DFT results

* Al(CH3)Cp adsorbed on Al/Ni-terminated NiAl(110): RPBE//rev-vdW-DF2 (remark: the same calculation in rev-vdW-DF2 missed its lab check) E_form (ref. Al(s), CH4(g), H2(g)) 6.95 eV
* Co migration along the Σ9 (221)[1-10] symmetrical tilt grain boundary in fcc Cu: r2SCAN (remark: this method missed its lab check) segregation energy referenced to the solute's lowest-energy site in bulk Cu (negative values favor segregation) 0.00 eV
* gaseous Ge(NMe2)3, name: tris(dimethylamido)germanium: PBE0-D3(BJ)//ωB97X-D3(BJ) (remark: not checked against measurements) first vertical ionization energy 6.28 eV, adiabatic ionization energy (AIE) 5.65 eV, electron affinity at the fixed neutral geometry 0.72 eV, electron affinity (adiabatic) 1.69 eV, vertical detachment energy of the anion 2.28 eV
* P42/nmc-phase ZrO2 whose cation sites are 6.25% B and whose O sites are 1.56% vacant, the vacancies compensating the dopant, stress-free, one quasi-random Zr30B2O63 cell: PBEsol (remark: not checked against measurements; the tetragonal cell is distorted, and is tetragonal only on average) mean electronic dielectric constant 5.36
* fluorinated wurtzite ZnO(10-10) with 11.9 F/nm², reaction Zn(CH3CN)* + CH3CN(g) → Zn(CH3CN)2* at a top Zn atom (originally bonded to 4 F and 1 O), 1.34 nm² cell: rev-vdW-DF2//r²SCAN+rVV10 (remark: not checked against measurements; the surface is metastable, as it has a lower form) ligand uptake energy (negative = exothermic) -0.74 eV
* ZrO2:Gd (Pca2₁, 6.25% cation-site substitution, 1.56% of O sites vacant for charge balance), (001) film at -1% biaxial strain, one quasi-random Zr30Gd2O63 cell, single domain, axis 1 the long one and 3 along the polarization as counted from fluorite: r2SCAN (remark: not checked against measurements) elastic tensor component C44 74 GPa, elastic tensor component C55 77 GPa, elastic tensor component C66 115 GPa
* gas-phase electron-impact dissociative ionization InH2(NH3) + e⁻ → H⁺ + InH(NH3) + 2e⁻: ωB97M-V//ωB97X-D3(BJ) (remark: not checked against measurements) 0 K thermochemical limit for the reaction 15.12 eV
* surface decomposition of Al(CH3)I* to Al(CH3)* + I* on the Al termination of Al3Ta(110): harmonic transition-state theory on rev-vdW-DF2 (remark: this method missed its lab check on barriers; the saddle has no imaginary mode on a rigid slab) base-10 logarithm of the forward reaction rate constant in s⁻¹ at 200 °C 9.3, base-10 logarithm of the forward reaction rate constant in s⁻¹ at 300 °C 9.9, base-10 logarithm of the forward reaction rate constant in s⁻¹ at 400 °C 10.3, common logarithm of the rate constant of the back reaction in s⁻¹ per site, at 300 °C and unit coverages 12.2
* pristine CoSi2(111) terminated by a complete Si–Co–Si triple layer, surface Co atom (bonded to 7 Si, and to Si of the adsorbate; 0.6 Å below the adsorbate-free surface's top heavy atom) beside intact adsorbed Si(OEt)4, coverage 0.91 per nm²: PBEsol ΔSCF on r²SCAN+rVV10 geometries (remark: its lab check passed, but had no case like this) Co 2p3/2 relative binding energy (substrate line set to zero) 0.29 eV
* aqueous cleavage of the Sn-O bond of Sn(OH)3-OSn(OH)2CH3 (a cluster model of a tin-oxo resist) by water, 3 further explicit waters, in pure water, hydrolysis: r²SCAN-D4/SMD//B3LYP-D4 (remark: this method missed its lab check; includes the metal's uptake of water; the metal may hold too few waters; forms with a further bridge, which can be much lower, were left out) ΔG of the reactant complex vs. separated reactants (25 °C) -61.5 kJ/mol, Gibbs free energy of activation for Sn–O bond cleavage at 25 °C relative to the separated reactants -21.6 kJ/mol, Gibbs energy ΔG of the post-reactive complex relative to the reactants at infinite separation (25 °C) -26.3 kJ/mol
* α-Al2O3 [R-3c], F on O's site, charge -1, atom: O with 3 Al at 1.81 to 1.85 Å and 1 F at 2.23 Å, 2.2 Å from the defect: r²SCAN ΔSCF (remark: such values missed their lab check) EB(O 1s) − EB(O 1s, perfect crystal) -1.21 eV, initial-state contribution to the O 1s core-level shift relative to the perfect crystal -1.24 eV, ΔEB(O 1s) due to final-state effects (vs. the pristine host) 0.03 eV
* Mo/N-terminated β-Mo2N(001) with adsorbed MoO2(NH3)Br2: rev-vdW-DF2 longest Mo-O bond length in the adsorbate 1.88 Å
* clean (001) surface of C54-type TiSi2, tricarbonyl(trimethylenemethane)ruthenium adsorbed on a full inhibitor layer of butanal (bound by butanal → C4H7O* + H*; 3.8 per nm²), 1.57 nm² cell: optB88-vdW//r²SCAN+rVV10 (remark: not checked against measurements; the inhibitors move aside, over an unknown barrier; the slab has a lower form) ΔE_ads for the molecularly adsorbed state (negative = stable) -0.90 eV
* layered hexagonal phase of ZnO with a beryllium cation fraction of 33.3%, constrained to stay flat, stress-free, one quasi-random Zn32Be16O48 cell: PBEsol (remark: not checked against measurements) energy relative to the wurtzite phase 207.5 meV per formula unit
* H/Al(110) with 6.7 H atoms nm⁻² adsorbed on the originally clean surface, reaction 1/2 H2(g) → H(surface), 0.90 nm² cell: RPBE//r²SCAN+rVV10 (remark: r2SCAN+rVV10 missed its lab check; a rebuilt layer, which a real surface needn't reach) mean differential reaction energy over the range from zero to this coverage 0.09 eV, coverage-averaged reaction energy, 4.4 nm⁻² → this coverage 0.05 eV
* gas-phase dissociative ionization e⁻ + CuCp(PH3) → Cu(PH3) + Cp⁺ + 2 e⁻: B2GP-PLYP-D3(BJ)//ωB97X-D3(BJ) (remark: not checked against measurements) 0 K thermochemical limit for the reaction 12.00 eV
* (110) surface of niobium carrying 3.3 Cl per nm² on the terrace, etch step *NbOCl + *Cl → NbOCl2(g) (the Nb is an adatom, and takes Cl from the terrace), 1.23 nm² cell: RPBE//r²SCAN+rVV10 (remark: not checked against measurements; the open-shell product is less sure) largest cumulative energy rise from any state to a later one on the reaction and desorption pathway 3.40 eV
* metathesis reaction NbF5 + SiCl4 → NbClF4 + SiCl3F in the gas phase: r²SCAN-D4//ωB97X-D3(BJ) (remark: not checked against measurements) heat of reaction ΔH at 298 K -25.2 kJ/mol
* Heusler AuCuZn2, r2SCAN structure: HSE06 + Boltzmann transport with a constant mean free path (remark: not checked against measurements; the lattice has imaginary phonons at 295 K in one or more functionals) transverse orbital magnetoresistance ratio averaged over three axes for field times mean free path of 100 T nm 0.50 %, transverse orbital magnetoresistance ratio averaged over three axes for field times mean free path of 1000 T nm 18 %, orbital contribution to the longitudinal magnetoresistance at Bλ = 100 T nm, averaged over x, y and z 0.21 %, orbital contribution to the longitudinal magnetoresistance at Bλ = 1000 T nm, averaged over x, y and z 8.4 %
* clean tungsten (110) surface, tetrakis(dimethylamido)molybdenum adsorbed on a full inhibitor layer of bis(dimethylamino)dimethylsilane (bound by SiMe2(NMe2)2 → SiC4H12N* + C2H6N*; 1.3 per nm²), 1.48 nm² cell, gas at 10 Pa: transition-state theory on rev-vdW-DF2//r²SCAN+rVV10 (remark: not checked against measurements; with estimated vibrations) log10(equilibrium coverage) of the molecularly adsorbed species at 250 °C, as a fraction of sites and with reactions neglected -10.1
* AuCu3 [#221], γ-line for a rigid shift of 1/2[1-10] on the (111) plane, between atomic planes 2.22 Å apart, under 3% tensile strain along the plane's normal, counting the work against that constant stress: RPBE on r²SCAN geometries (remark: not checked against measurements) unstable SFE with both in-plane and out-of-plane relaxation 161 mJ/m²
* PPtY [#187], r2SCAN structure: PBEsol ⟨vF⟩ 6.20 ×10⁵ m/s
* gas-phase dissociative ionization e⁻ + GeEtCl → GeCl + C2H5⁺ + 2 e⁻: CCSD(T)//ωB97X-D3(BJ) (remark: not checked against measurements) 0 K thermochemical limit for the reaction 10.66 eV
* gaseous TiI2⁻, quartet, anion of: titanium diiodide: ωB97X-D3(BJ) (remark: a ground state's spin is unsure) Ti–I distance (center to ligand) 2.715 Å, I–Ti–I interatomic angle 180 deg
* cyclo[CCCH2CH2CCCHCH]_ad → CCH2CH2CCCHCHC_ad on the (0001) surface of Ru: r²SCAN+rVV10//rev-vdW-DF2 (remark: not checked against measurements) ΔE_rxn (species adsorbed separately) -0.95 eV
* amorphous InGaZnO4 generated with a cooling rate of 270 K/ps, O atom (bonded to 1 In, 1 Ga and 2 Zn; 3.05 Å from the defect) at an O vacancy holding one H (charge +1; as H on metal; the missing O was bonded to 2 In and 2 Zn; nearest metals Zn at 2.0 Å, Zn at 2.0 Å, In at 2.1 Å, Zn at 3.2 Å and Ga at 3.3 Å): r2SCAN (remark: not checked against measurements; a learned potential made the glass; includes a lasting rearrangement of the glass; without the cell's charged background, about 0.2 eV higher per unit of positive charge; with the core hole its sign may differ) initial-state oxygen 1s core-electron binding energy minus its mean value in the film without defects 0.05 eV, O 1s BE shift (initial state only, same atom, defective minus pristine) 0.01 eV
* amorphous In-Ga-Zn oxide (In:Ga:Zn = 4:1:1), O atom (bonded to 3 In and 1 Zn; 2.46 Å from the defect) at an O vacancy holding two H (charge +2; as one H on metal and a hydroxyl; the missing O was bonded to 3 In and 1 Ga; nearest metals In at 2.2 Å, In at 2.2 Å, In at 2.3 Å, Ga at 2.4 Å and In at 3.1 Å): HSE06 on r²SCAN geometries (remark: such values missed their lab check; a learned potential made the glass) ¹⁷O quadrupolar coupling constant C_Q 3.60 MHz
* [TiO(C2H5NO2)(H2O)4]2+ in water, distorted octahedral, singlet, ligand bound by 1 carboxyl O, protonated at amine N; ligand, in any protonation state: glycinate: B3LYP-D4/C-PCM with no outer waters highest normal-mode frequency (harmonic) 3841 cm-1
* 4H-silicon carbide [#186], Ti–H defect pair (Ti_Si–H_i), 4H polytype, charge +1, Cs symmetry, atom: the defect's H, with 1 C and 1 Ti as neighbours: r2SCAN C–H–Ti bond angle 158 deg
* Ti on Mo's site in free-standing monolayer 2H-MoTe2: r²SCAN+rVV10 (remark: such values missed their lab check) (0/1+) level relative to the valence band maximum -0.12 eV, (0/1+) level's depth below the conduction band minimum 1.29 eV, CTL (+1/0) w.r.t. vacuum -5.19 eV, (1-/0) level relative to the valence band maximum 0.49 eV, (1-/0) level's depth below the conduction band minimum 0.69 eV, CTL (0/-1) w.r.t. vacuum -4.59 eV
* the gas-phase dissociative electron attachment e⁻ + WCl5(SMe) → WCl5 + SMe⁻: B2GP-PLYP-D3(BJ)//ωB97X-D3(BJ) (remark: not checked against measurements) 0 K thermochemical limit for the reaction 0.04 eV
* an O dangling bond (backed by one Si) with added H near the interface of SiO2 on Si(001), 4.0 Å into the amorphous SiO2 from interface 1: HSE06 (remark: one site in one model; a lower structure may be missing; the defect moves or rebonds away from this site; this method missed its lab check) binding energy (positive if bound) relative to interstitial H 2.3 Å into the amorphous SiO2 (Fermi level at the CBM of Si) 2.49 eV